Calculated properties

tetragonal CaRh2Ge2 (space group I4/mmm), Na(Ca), 1-in-5 replacement
functional: r2SCAN+SOC
density of states within about 0.4 eV of the Fermi level: 0.321 states/eV per atom